Simulation summary

crystal  symmetry  case  theory  remark  result  experiment
Cd₅LiO₃F₅  R3m  indium substituting for cadmium (next to 1 F and 3 O), 1 in 10  DFT (LDA)  doubtful: it includes the strain energy of another functional's geometry  substitution energy -0.91 eV  -
Janus PtSSe  P3m1  sheet, 2 layers  DFT (r2SCAN)  doubtful  electron affinity 5.47 eV  -
BP (boron monophosphide)  -  2D sheet  DFT (PBEsol)  -  electron affinity 4.30 eV  -
Cu₄Pt  Immm  neutral vacancy on the platinum sublattice, 35-atom cell, Cu-rich  DFT (PBEsol)  -  formation energy 1.23 eV  -
CuLa₃GeSe₇  P6₃  neutral copper on the selenium site (site 1 of 3), 24-atom cell  r²SCANh  -  net spin moment of the cell 1 μB; largest spin moment on one atom 0.093 μB  -
FeB-type LaSi  Pnma  -  DFT (PBEsol)  -  formation energy -0.77 eV per atom  formation enthalpy = -130 kJ/mol (298 K)
(100) ordered Sn₀.₅Si₀.₅O₂ surface  P-42₁m  11.3 Å film  MACE-MPA-0+D3(BJ) (machine-learned potential)  -  surface energy 1.24 J/m²  -
LiFeAs (lithium iron arsenide)  -  slab cut parallel to the (100) plane, about 8 Å thick, with Na for the outermost Li  DFT (PBE)  -  magnetic moment 0.44 μB per atom  -